According to r2SCAN+rVV10, a C atom (bonded to 3 H and O) of intact adsorbed MeOH on (001)-oriented monoclinic HfO$_2$ after surface hydroxylation (7.6 × 10¹⁴ OH/cm² in bridging sites) (adsorbate coverage of 0.95 per nm²) has a carbon–hydrogen bond length of 1.09 Å, a carbon–oxygen bond length of 1.44 Å and a height above the topmost non-hydrogen atom of the adsorbate-free surface of 2.1 Å.